First-principles data

When a neutral Ca self-interstitial in Ca2SnBiO6 (#146) (30-atom host supercell, chemical potentials taken from the elemental phases) is calculated with r²SCAN (remark: doubtful), the formation enthalpy is -3.17 eV.
When a neutral Ni vacancy defect (13-fold site) in Ni6In2N (#123) (36-atom host supercell, chemical potentials taken from the elemental phases) is calculated with HSE06 (remark: doubtful: it includes the strain energy of another functional's geometry), the formation enthalpy is 0.71 eV.
We ran HSE06 on a neutral P vacancy defect (next to 2 Al and 2 In) in In3Al2NP4 (#8) (30-atom host supercell, chemical potentials taken from the elemental phases) (remark: doubtful: it includes the strain energy of another functional's geometry) and found that its formation enthalpy is 3.11 eV.
When a neutral Au vacancy (next to 1 In and 8 Mg) in Mg3Au2In (Pmc21) (24-atom cell, from the pure elements) is calculated with PET-MAD-S 1.6 (machine-learned potential), the formation enthalpy is 1.77 eV.
We ran AM05 on neutral Zn on the Cd site (site 1 of 2) in Cd3ZnS2Se2 (#35) (32-atom host supercell, chemical potentials taken from the elemental phases) and found that its formation enthalpy is -0.18 eV.
We ran PBEsol on a neutral vanadium vacancy defect (next to 8 Ru and 6 V) in V5Ru6Si (#65) (36-atom host supercell, chemical potentials taken from the elemental phases) and found that its formation enthalpy is 1.53 eV.
When a neutral Ta vacancy (site 2 of 5) in Ta5Nb3C4 (Cm) (36-atom cell, from the pure elements) is calculated with MS-PBEl (remark: doubtful: it includes the strain energy of another functional's geometry), the formation enthalpy is 5.23 eV.
We ran PBEsol on a neutral Li interstitial in Ge8SSe6Te (#1) (32-atom host supercell, chemical potentials taken from the elemental phases) (remark: doubtful) and found that its formation enthalpy is -0.04 eV.
When a neutral Se self-interstitial in Cs2MnSe2 (#72) (30-atom host supercell, chemical potentials taken from the elemental phases) is calculated with HSE06 (remark: not the ground state; doubtful: it includes the strain energy of another functional's geometry), the formation enthalpy is 0.47 eV.
We ran PBEsol on a neutral Mo self-interstitial in MoAs (#156) (36-atom supercell, As-rich conditions) and found that its formation enthalpy is 6.76 eV.
When a neutral S vacancy defect (3-fold site) in Tl2Cu2ZrS4 (#12) (27-atom host supercell, chemical potentials taken from the elemental phases) is calculated with PET-OMat-S (machine-learned potential), the formation enthalpy is 2.93 eV.
We ran PBEsol on a neutral Pt vacancy defect in NbCo4Pt (#216) (24-atom host supercell, chemical potentials taken from the elemental phases) and found that its formation enthalpy is 3.26 eV.
When a neutral Y-on-Ba antisite in Ba2YHfO6 (Fm-3m) (40-atom cell, from the pure elements) is calculated with SevenNet-0 (machine-learned potential), the formation enthalpy is -1.11 eV.
We ran HSE06 on a neutral Pt vacancy (site 3 of 4) in Pt9Pd2Zn (P4/mmm) (48-atom cell, from the pure elements) (remark: doubtful: it includes the strain energy of another functional's geometry) and found that its formation enthalpy is 1.44 eV.
When a neutral Zr vacancy defect in Zr2S (#194) (24-atom supercell, S-rich conditions) is calculated with PBEsol, the formation enthalpy is 1.46 eV.
We ran SevenNet-0 (machine-learned potential) on neutral Sc on the In site in YSc3In2N6 (#10) (24-atom host supercell, chemical potentials taken from the elemental phases) and found that its formation enthalpy is -4.37 eV.
When a neutral Mg vacancy (site 1 of 3) in Mg3ZrIr4 (P4/mmm) (32-atom cell, from the pure elements) is calculated with r2SCAN+SOC (remark: doubtful: it includes the strain energy of another functional's geometry), the formation enthalpy is 3.95 eV.
When a neutral S vacancy defect (site 4 of 4) in a sheet of W2MoS4Te2 (27-atom host supercell, chemical potentials taken from the elemental phases) is calculated with r²SCAN, the formation enthalpy is 3.48 eV.
When a neutral N vacancy defect (next to 1 Hf, 2 Nb and 3 Ti) in HfTi5Nb2N8 (#139) (32-atom host supercell, chemical potentials taken from the elemental phases) is calculated with PBEsol, the formation enthalpy is 2.46 eV.
We ran r2SCAN+rVV10 on a neutral Nb self-interstitial in NbTe5 (#63) (36-atom supercell, Nb-rich conditions) (remark: doubtful: it includes the strain energy of another functional's geometry) and found that its formation enthalpy is -0.19 eV.
When a neutral Co-on-Ag antisite (next to 6 Ag, 3 Co and 3 Cu) in Co2Ag2Cu (R3m) (35-atom cell, from the pure elements) is calculated with PBEsol, the formation enthalpy is 0.02 eV.
We ran r2SCAN+rVV10 on a neutral Mg vacancy defect (site 1 of 3) in Mg6VCrO8 (#123) (32-atom host supercell, chemical potentials taken from the elemental phases) and found that its formation enthalpy is 1.35 eV.
When a neutral Sn vacancy defect in La3RhIn3Sn2 (#157) (27-atom host supercell, chemical potentials taken from the elemental phases) is calculated with PET-OMAD-S (machine-learned potential), the formation enthalpy is 1.28 eV.
When a neutral Sn vacancy defect in Sc3Ir2CoSn3 (#189) (27-atom host supercell, chemical potentials taken from the elemental phases) is calculated with PET-OMat-S (machine-learned potential), the formation enthalpy is 2.61 eV.
When neutral P on the Sb site in In3PSb2 (#164) (24-atom host supercell, chemical potentials taken from the elemental phases) is calculated with r²SCAN, the formation enthalpy is 0.04 eV.
When a neutral C vacancy defect (site 5 of 6) in Nb3WSi2C6 (#156) (36-atom host supercell, chemical potentials taken from the elemental phases) is calculated with r²SCAN, the formation enthalpy is 1.52 eV.
When neutral Co on the Mo site in Mo2CoNi (#139) (32-atom host supercell, chemical potentials taken from the elemental phases) is calculated with r²SCAN, the formation enthalpy is 0.42 eV.
We ran r2SCAN+D3(BJ) on a neutral O vacancy defect (site 4 of 4) in LiYW2O8 (#13) (48-atom host supercell, chemical potentials taken from the elemental phases) and found that its formation enthalpy is 5.41 eV.
When a neutral Pd interstitial in CaPd4Al6 (P-6m2) (33-atom cell, from the pure elements) is calculated with r²SCAN, the formation enthalpy is 0.34 eV.
When a neutral vanadium vacancy defect in Ti3VWC5 (#160) (40-atom host supercell, chemical potentials taken from the elemental phases) is calculated with SevenNet-0 (machine-learned potential), the formation enthalpy is 4.44 eV.
When neutral C on the Al site (next to 6 Al and 6 Hf) in Hf3NbAl2C2 (#156) (32-atom host supercell, chemical potentials taken from the elemental phases) is calculated with PBEsol, the formation enthalpy is 3.40 eV.
When a neutral Ti vacancy defect (next to 8 Cu and 4 Ti) in Ti3AgCu4 (#25) (32-atom host supercell, chemical potentials taken from the elemental phases) is calculated with HSE06 (remark: doubtful: it includes the strain energy of another functional's geometry), the formation enthalpy is 1.50 eV.